formula & symmetry & case & method & remark & result \\
\hline
Hf3Al3C5 & P63/mmc & +2% biaxial strain in the (0001) plane, other dimensions held & PBEsol & - & D(E) averaged from about 0.4 eV below to about 0.4 eV above E$_{F}$ 0.087 states/eV per atom; strain energy 15.88 meV per atom; avg. in-plane stress (+ = tension) 10.37 GPa \\
Cu2CdSiSe4 & I-4 & - & MACE-MPA-0 (machine-learned potential) & - & formation energy per atom -0.38 eV atom⁻¹ \\
tetragonal Cs$_{3}$CdCl$_{5}$ & I4/mcm & - & PBEsol & without LO-TO splitting & highest phonon wavenumber at q = 0 (without LO–TO splitting) 273 cm⁻¹ \\
monoclinic Os$_{4}$Cd$_{3}$Si$_{3}$ & C2/m & - & PET-MAD-S 1.6 (machine-learned potential) & - & formation energy per atom 0.07 eV atom⁻¹ \\